a mean-field microkinetic model on rev-vdW-DF2 (worse than guessing on published processes) run on PtSi thermal ALD (Pt(CH3)2(CO)2 → SiH2I2 pulse sequence) on PtSi(011) (Si-terminated, b < a < c), doses: 10 Pa for 2 s then 100 Pa for 10 s, with 5 s purges (remark: this model missed its lab check; growth from the precursor alone may be false; the model has no sink for the precursor's carbon, so any that stays limits growth; saturation is unsure, as dense layers rebuild the surface; by-products leave only because the model's crowding weakens their binding; unlimited, CVD-like growth from an endless supply of gas, off the film's composition, with solid C favoured) finished: net Pt GPC at 300 °C = 0.83 atoms/nm², net Si GPC at 300 °C = 0.051 atoms/nm², net Pt GPC at 400 °C = 5.4 atoms/nm², net Si GPC at 400 °C = 1.1 atoms/nm²